Simulation summary

Within DFT (LDA), Pt10In5Ga (P2/m) is found to have a density of states within about 0.4 eV of the Fermi energy of 0.327 states/eV per atom.